DD-PBE0 on HSE06 geometries gives the boron-gallium pair (B_Si–Ga_Si) in diamond cubic silicon (Fd-3m) (charge -1, spin 1/2, about C3v symmetry, nucleus: Si with 4 Si at 2.36 to 2.40 Å, 3.63 Å from the atom with the most spin, mean of 3 alike) (remark: probably depends on the cell's size) a net unpaired spin inside the atomic Voronoi polyhedron of 0.037 electrons.